Computed values

We ran HISS on an interstitial O atom close to the interface of amorphous HfO2 with single-layer MoS2 (0.4 Å into the monolayer MoS2 from interface 1, bonded to 3 Hf at charge +1, bonded to 3 Hf at charge -2) (remark: one site in one model; a metastable level in HSE06; its depth differs with its charge; the same calculation in HSE06 missed its lab check) and found that its (-1/-2) charge transition level above the VBM of monolayer MoS2 is 0.73 eV.
We ran HISS on an O vacancy near the interface of amorphous Al2O3 on monolayer MoS2 (6.3 Å into the amorphous Al2O3 from interface 2, at a site bonded to 3 Al) (remark: one site in one model; one charge is only metastable; includes a wider rearrangement of the stack; not converged with the cell's size; an unsure charge correction; a lower structure may be missing; the same calculation in HSE06 missed its lab check) and found that its (+2/+1) charge transition level above the VBM of monolayer MoS2 is 4.95 eV.
We ran TASK on an O dangling bond (backed by one Si) near the interface of amorphous SiO2 on monolayer MoS2 (3.4 Å deep in a-SiO2, measured from interface 2) (remark: one site in one model; the same calculation in HSE06 missed its lab check) and found that its (0/-1) charge transition level above the VBM of monolayer MoS2 is 0.23 eV.
When an S vacancy near the h-BN/monolayer MoS2 interface (1.5 Å from interface 1 in monolayer MoS2) is calculated with r2SCAN+rVV10 (remark: one site in one model; the defect moves or rebonds away from this site; includes a wider rearrangement of the stack; a broken-symmetry spin state; the same calculation in HSE06 missed its lab check), the (0/-1) charge transition level above the VBM of monolayer MoS2 is 1.35 eV.